According to DFT (r2SCAN), SrPd4CuSn2 [R-3m] has a plasma frequency of 5.50 eV, a root-mean-square Fermi velocity of 7.01 ×10⁵ m/s, a ρλ of 12.2 ×10⁻¹⁶ Ω m², a minimum plasma frequency of 3.59 eV, a maximum plasma energy ħω_p of 6.25 eV and a resistivity–mean free path product along the best axis of 9.61 ×10⁻¹⁶ Ω m².

According to DFT (r2SCAN), ZnMgY [Pnma, orthorhombic] has a plasma frequency of 3.38 eV, a root-mean-square Fermi velocity of 4.46 ×10⁵ m/s, a ρλ of 20.5 ×10⁻¹⁶ Ω m², a minimum plasma frequency of 3.32 eV, a maximum plasma energy ħω_p of 3.45 eV and a resistivity–mean free path product along the best axis of 19.7 ×10⁻¹⁶ Ω m².

At the DFT (r2SCAN) level, Al9Pd2La3 [Immm, orthorhombic] shows a plasma frequency of 2.78 eV, a root-mean-square Fermi velocity of 4.21 ×10⁵ m/s, a ρλ of 28.6 ×10⁻¹⁶ Ω m², a minimum plasma frequency of 2.24 eV, a maximum plasma energy ħω_p of 3.10 eV and a resistivity–mean free path product along the best axis of 21.8 ×10⁻¹⁶ Ω m².

At the DFT (r2SCAN) level, Sn3Cu8Mg [P3m1, trigonal] shows a plasma frequency of 5.37 eV, a root-mean-square Fermi velocity of 7.81 ×10⁵ m/s, a ρλ of 14.4 ×10⁻¹⁶ Ω m², a minimum plasma frequency of 5.11 eV, a maximum plasma energy ħω_p of 5.85 eV and a resistivity–mean free path product along the best axis of 12.0 ×10⁻¹⁶ Ω m².

At the DFT (r2SCAN) level, ZnV3 [Cmmm, orthorhombic] shows a plasma frequency of 4.67 eV, a root-mean-square Fermi velocity of 3.56 ×10⁵ m/s, a ρλ of 8.58 ×10⁻¹⁶ Ω m², a minimum plasma frequency of 3.34 eV, a maximum plasma energy ħω_p of 5.38 eV and a resistivity–mean free path product along the best axis of 6.41 ×10⁻¹⁶ Ω m².

According to DFT (r2SCAN), Ni2HfMg [P4/mmm, tetragonal] has a plasma frequency of 5.76 eV, a root-mean-square Fermi velocity of 5.67 ×10⁵ m/s, a ρλ of 8.59 ×10⁻¹⁶ Ω m², a minimum plasma frequency of 5.68 eV, a maximum plasma energy ħω_p of 5.94 eV and a resistivity–mean free path product along the best axis of 7.60 ×10⁻¹⁶ Ω m².

At the DFT (r2SCAN) level, Ga3Co5 [Cmmm, orthorhombic] shows a plasma frequency of 4.76 eV, a root-mean-square Fermi velocity of 6.30 ×10⁵ m/s, a ρλ of 15.4 ×10⁻¹⁶ Ω m², a minimum plasma frequency of 4.44 eV, a maximum plasma energy ħω_p of 5.03 eV and a resistivity–mean free path product along the best axis of 14.3 ×10⁻¹⁶ Ω m².

At the DFT (r2SCAN) level, AlFe4Ge [Pmc2_1, orthorhombic] shows a plasma frequency of 4.56 eV, a root-mean-square Fermi velocity of 4.70 ×10⁵ m/s, a ρλ of 13.8 ×10⁻¹⁶ Ω m², a minimum plasma frequency of 3.98 eV, a maximum plasma energy ħω_p of 5.23 eV and a resistivity–mean free path product along the best axis of 11.1 ×10⁻¹⁶ Ω m².

At the DFT (r2SCAN) level, Sc2PtSi [Amm2] shows a plasma frequency of 3.61 eV, a root-mean-square Fermi velocity of 4.51 ×10⁵ m/s, a ρλ of 18.2 ×10⁻¹⁶ Ω m², a minimum plasma frequency of 1.53 eV, a maximum plasma energy ħω_p of 5.60 eV and a resistivity–mean free path product along the best axis of 8.08 ×10⁻¹⁶ Ω m².

According to DFT (r2SCAN), AuPd3O6 [Cmmm, orthorhombic] has a plasma frequency of 2.20 eV, a root-mean-square Fermi velocity of 3.05 ×10⁵ m/s, a ρλ of 32.6 ×10⁻¹⁶ Ω m², a minimum plasma frequency of 2.00 eV, a maximum plasma energy ħω_p of 2.50 eV and a resistivity–mean free path product along the best axis of 26.7 ×10⁻¹⁶ Ω m².

At the DFT (r2SCAN) level, SnZnAg2 [P4/mmm, tetragonal] shows a plasma frequency of 8.28 eV, a root-mean-square Fermi velocity of 12.8 ×10⁵ m/s, a ρλ of 9.59 ×10⁻¹⁶ Ω m², a minimum plasma frequency of 7.97 eV, a maximum plasma energy ħω_p of 8.43 eV and a resistivity–mean free path product along the best axis of 9.37 ×10⁻¹⁶ Ω m².

According to DFT (r2SCAN), full-Heusler MnPd2Ge has a plasma frequency of 6.44 eV, a root-mean-square Fermi velocity of 7.55 ×10⁵ m/s, a ρλ of 9.19 ×10⁻¹⁶ Ω m² and a degree of transport spin polarisation of 28 %.

According to DFT (r2SCAN), Pd3Ba2P3 [Immm, orthorhombic] has a plasma frequency of 3.10 eV, a root-mean-square Fermi velocity of 4.75 ×10⁵ m/s, a ρλ of 26.5 ×10⁻¹⁶ Ω m², a minimum plasma frequency of 2.32 eV, a maximum plasma energy ħω_p of 3.58 eV and a resistivity–mean free path product along the best axis of 21.3 ×10⁻¹⁶ Ω m².

At the DFT (r2SCAN) level, Ag2CaSr2 [P4/mbm, tetragonal] shows a plasma frequency of 3.12 eV, a root-mean-square Fermi velocity of 3.90 ×10⁵ m/s, a ρλ of 21.8 ×10⁻¹⁶ Ω m², a minimum plasma frequency of 3.05 eV, a maximum plasma energy ħω_p of 3.15 eV and a resistivity–mean free path product along the best axis of 20.6 ×10⁻¹⁶ Ω m².

According to DFT (r2SCAN), Sn3HfLa [P6_3/mmc, hexagonal] has a plasma frequency of 2.66 eV, a root-mean-square Fermi velocity of 5.37 ×10⁵ m/s, a ρλ of 40.2 ×10⁻¹⁶ Ω m², a minimum plasma frequency of 2.65 eV, a maximum plasma energy ħω_p of 2.67 eV and a resistivity–mean free path product along the best axis of 36.3 ×10⁻¹⁶ Ω m².

According to DFT (r2SCAN), Ir6RuMg [P4/mmm, tetragonal] has a plasma frequency of 5.64 eV, a root-mean-square Fermi velocity of 5.04 ×10⁵ m/s, a ρλ of 8.53 ×10⁻¹⁶ Ω m², a minimum plasma frequency of 4.32 eV, a maximum plasma energy ħω_p of 6.19 eV and a resistivity–mean free path product along the best axis of 7.12 ×10⁻¹⁶ Ω m².

According to DFT (r2SCAN), Al4PdSc [Cmcm, orthorhombic] has a plasma frequency of 4.03 eV, a root-mean-square Fermi velocity of 6.01 ×10⁵ m/s, a ρλ of 19.5 ×10⁻¹⁶ Ω m², a minimum plasma frequency of 2.58 eV, a maximum plasma energy ħω_p of 5.09 eV and a resistivity–mean free path product along the best axis of 12.5 ×10⁻¹⁶ Ω m².

At the DFT (r2SCAN) level, Ti2Sb [Pnma, orthorhombic] shows a plasma frequency of 2.66 eV, a root-mean-square Fermi velocity of 2.66 ×10⁵ m/s, a ρλ of 19.4 ×10⁻¹⁶ Ω m², a minimum plasma frequency of 2.31 eV, a maximum plasma energy ħω_p of 3.13 eV and a resistivity–mean free path product along the best axis of 13.5 ×10⁻¹⁶ Ω m².

At the DFT (r2SCAN) level, Sm-type Dy shows a plasma frequency of 3.02 eV, a root-mean-square Fermi velocity of 3.83 ×10⁵ m/s, a ρλ of 21.4 ×10⁻¹⁶ Ω m², a minimum plasma frequency of 1.86 eV, a maximum plasma energy ħω_p of 3.46 eV and a resistivity–mean free path product along the best axis of 16.7 ×10⁻¹⁶ Ω m².

According to DFT (r2SCAN), Sc2PtZn [P4/mmm] has a plasma frequency of 4.70 eV, a root-mean-square Fermi velocity of 5.12 ×10⁵ m/s, a ρλ of 12.1 ×10⁻¹⁶ Ω m², a minimum plasma frequency of 4.36 eV, a maximum plasma energy ħω_p of 5.32 eV and a resistivity–mean free path product along the best axis of 10.5 ×10⁻¹⁶ Ω m².

According to DFT (r2SCAN), Cr3Nb2Si [R-3m, rhombohedral] has a plasma frequency of 3.44 eV, a root-mean-square Fermi velocity of 3.62 ×10⁵ m/s, a ρλ of 16.1 ×10⁻¹⁶ Ω m², a minimum plasma frequency of 3.41 eV, a maximum plasma energy ħω_p of 3.46 eV and a resistivity–mean free path product along the best axis of 15.9 ×10⁻¹⁶ Ω m².

According to DFT (r2SCAN), CoYLa2Sr [P4/mmm, tetragonal] has a plasma frequency of 2.81 eV, a root-mean-square Fermi velocity of 3.54 ×10⁵ m/s, a ρλ of 22.9 ×10⁻¹⁶ Ω m², a minimum plasma frequency of 2.70 eV, a maximum plasma energy ħω_p of 2.87 eV and a resistivity–mean free path product along the best axis of 22.6 ×10⁻¹⁶ Ω m².

According to DFT (r2SCAN), Bi2InZr6 [P-62m, hexagonal] has a plasma frequency of 2.08 eV, a root-mean-square Fermi velocity of 3.51 ×10⁵ m/s, a ρλ of 40.8 ×10⁻¹⁶ Ω m², a minimum plasma frequency of 1.45 eV, a maximum plasma energy ħω_p of 2.97 eV and a resistivity–mean free path product along the best axis of 20.8 ×10⁻¹⁶ Ω m².

At the r²SCAN+U level, VAmSrO4 [I4mm, tetragonal] shows a plasma frequency of 1.34 eV, a root-mean-square Fermi velocity of 1.26 ×10⁵ m/s, a ρλ of 37.5 ×10⁻¹⁶ Ω m², a minimum plasma frequency of 0.33 eV, a maximum plasma energy ħω_p of 1.62 eV and a resistivity–mean free path product along the best axis of 25.8 ×10⁻¹⁶ Ω m².